DFT results

Crystal, Case, Theory, Remark, Result
otherwise H-covered Ge(110), "reaction C2H2(g) → C2H2* (addition to dangling bonds; one C atom bonds to each site) at two top atoms that face each other across a trough (bare Ge and bare Ge), 1.36 nm² cell", r²SCAN+rVV10, not checked against measurements, binding energy before reaction (negative if bound) -0.58 eV; reaction energy relative to the separated reactants -2.73 eV
α-cristobalite SiO2(101) at a hydroxyl coverage of 4.9 nm⁻² (one OH per silanol Si), "reaction O-Si(OEt)3* + N2H4 → O-Si(OEt)2(NHNH2)* + EtOH (co-reactant's ligand exchange; following O-H* + Si(OEt)4 → O-Si(OEt)3* + EtOH; the grafted Si is bonded to one O of the surface), A_cell = 1.63 nm²", HSE06-D3(BJ)//r²SCAN+rVV10 with a ωB97M-V cluster correction, not checked against measurements, initial-state adsorption energy ΔE_ads (negative if energetically favourable) -0.86 eV; ΔE from infinitely separated reactants to infinitely separated products 0.53 eV; E(adsorbed products before desorption) − E(separated reactants) -0.02 eV; ΔE_des (gaseous product) 0.55 eV